DFT results

Q: What does DFT-r2SCAN give for rhombohedral CaZn3RuO6 (calcium zinc ruthenium oxide) in R-3c, no. 167 (remark: doubtful: the cell and its end members may not have kept one structure)?
A: The mixing energy relative to Ca4RuO6 and Zn4RuO6 in the R-3c structure is 66.06 meV atom⁻¹.